According to WC, monoclinic LaLuTa₂O₈ (C2, #5) (remark: doubtful) has an electron band mass of 1.32 m_0. At the DFT (PBEsol) level, cubic TiIrZnAl (F4̄3m, #216) shows an electron band mass of 1.26 m_0. According to DFT (r2SCAN), tetragonal Na₂CdSnTe₄ (I4̄, #82) has an electron band mass of 0.29 m_0. According to DFT (r2SCAN), LiMg2AlO4 (I-42m) has an electron band mass of 0.41 m_0. At the DFT (LDA) level, hexagonal ZnWN₂ (P6₃/mmc, #194) (remark: doubtful: the gap is so narrow that the bands may be inverted) shows an electron band mass of 0.44 m_0. At the DFT (r2SCAN) level, trigonal MgSnSeO₆ (P312, #149) shows an electron band mass of 0.37 m_0. According to hybrid DFT (HSE06), monoclinic Au₂ZnSnSe₃S (Cm, #8) has an electron band mass of 0.12 m_0. At the DFT (LDA) level, trigonal KTlHfF₆ (P312, #149) shows an electron band mass of 1.18 m_0.